DFT results

DFT-LDA gives CaMg5Se6 in #12 a hole mass (harmonic mean over directions) of 0.344 m_e.
hybrid DFT (HSE06) gives TiCu2Al in #225 ((110) in-plane biaxial strain of -1%) a density of states within about 0.2 eV of the Fermi level of 0.327 states/eV per atom, a mean Fermi velocity of 6.593 10⁵ m/s, an energy relative to the unstrained cell of 2.441 meV/atom and a mean in-plane stress, positive in tension of -2.957 GPa.
hybrid DFT (HSE06) gives TiTa3 in P4/mmm (remark: doubtful: it includes the strain energy of another functional's geometry) a formation energy of 0.08 eV/atom.
hybrid DFT (HSE06) predicts that Y2S3 in #70 (remark: without LO-TO splitting) has a highest zone-center phonon frequency of 329 cm-1.
PET-OMat-S (machine-learned potential) predicts that α-Ti (+1.5% [11-20]/[1-100] shear strain) has a lowest optical phonon at the zone centre (negative if imaginary) of 96.30 cm⁻¹.
hybrid DFT (HSE06) gives NaFeSe2 in #119 (remark: not the ground state) a calculated band gap of 0.00 eV.
DFT (r2SCAN) gives SrCuZnGa2 in #119 a calculated band gap of 0.00 eV.
DFT (r2SCAN) predicts that Pd5Pb in #12 has a density of states within about 0.2 eV of the Fermi level of 0.582 states/eV per atom.